{"formula": "unsupported 3-cation-layer (111) slab cleaved from ferroelectric o-Hf0.5Zr0.5O2 (Pca21)", "case": "polarization along the c axis, alternating Hf/Zr layers, OH⁻ added to the positive side and H⁺ to the negative side, 1 of each per 45 Å² surface cell", "xc": "PBEsol on r2SCAN+rVV10 geometries", "remark": "not checked against measurements; sensitive to the arrangement of H", "vacuum level at the polarization's positive face minus that at its negative face [eV]": 0.41}
{"formula": "a free-standing (101) film of 8 cation layers cut from polar orthorhombic (Pca21) ZrO2", "case": "polar axis c, at -3% biaxial strain, with 1 × (OH⁻ added on the positive face and H⁺ added on the negative face) per 35 Å² cell", "xc": "r2SCAN on r2SCAN+rVV10 geometries", "remark": "not checked against measurements; sensitive to the arrangement of H", "vacuum level at the polarization's positive face minus that at its negative face [eV]": -0.06}
{"formula": "unsupported 6-cation-layer (001) slab cleaved from ferroelectric o-HfO2 (Pca21)", "case": "bulk polarization along c, both surfaces with 2 HF adsorbed apiece per 26 Å² cell, surface polarity assigned as cleaved", "xc": "r2SCAN on r2SCAN+rVV10 geometries", "remark": "not checked against measurements; the film left that phase as it relaxed, and what it became depends on the search; sensitive to the arrangement of H", "vacuum level at the polarization's positive face minus that at its negative face [eV]": 0.35}